DFT results

At the HSE06 level, InAl$_2$P$_2$As in I-4m2 (-3.6% uniaxial strain along [110], other dimensions held) shows a theoretical smallest direct gap of 2.425 eV.

At the r2SCAN level, SiGe$_3$O$_8$ in C2 shows a transverse elastic wave velocity in the polycrystal of 2.811 km s⁻¹ and a θ$_D$ from elastic constants of 372.1 K.

At the SCAN+rVV10 level, SnGe$_3$O$_6$ in R3 (at 0.5 GPa) shows a theoretical smallest direct gap of 3.617 eV.

According to PBEsol+U, MnCdTe2 in P-4m2 has a mean atomic volume of 33 Å³/atom.

According to HSE06, BaSrCa2Li in P4/mmm (remark: doubtful: it includes the strain energy of another functional's geometry) has a formation energy of 0.1 eV atom⁻¹.

At the HSE06 level, AuNiSb in F-43m shows an incompressibility of 123 GPa.

At the PBEsol level, LaIrAl$_3$ in I4mm (remark: without LO-TO splitting) shows a maximum zone-center phonon frequency (no LO-TO splitting) of 348 cm^-1.

According to WC+SOC, RbK2Br3 in P-3m1 has a theoretical bandgap energy of 4.1 eV.